Pd7ZnSb2As2 (space group C2/m), In substituting for Zn, 1 in 4; PBEsol; density of states within about 0.4 eV of the Fermi level 0.439 states/eV per atom
Pt (space group P63/mmc); TM; density of states within about 0.4 eV of the Fermi level 1.541 states/eV per atom
chalcopyrite P2SiZn; PBEsol+SOC; calculated widest gap near the Fermi level 1.187 eV; calculated gap between filled and empty levels 1.187 eV [measured: band gap 2.1 eV (chalcopyrite)]
Pd8In2Bi (space group Cmmm); rev-vdW-DF2; density of states within about 0.4 eV of the Fermi level 0.494 states/eV per atom
Co3Ni2Pd (101) surface (space group P4/mmm), thickness t = 9.8 Å; r2SCAN; calculated band gap 0.00 eV
MgNi2Sc3 (space group P4/mmm); r2SCAN; density of states within about 0.4 eV of the Fermi level 0.713 states/eV per atom
AuLaZn2 (space group Cmcm); r2SCAN; lattice constant a 4.669 Å; lattice constant b 10.24 Å; lattice constant c 6.876 Å; density 9.431 g/cm³; mean distance to the nearest neighbour 2.743 Å; shortest distance between two atoms 2.567 Å
Co4Cu, (110) slab, approx. thickness: 12 Å, orientation: {210} (parent cubic basis); LDA; magnetic moment 1.30 μB/atom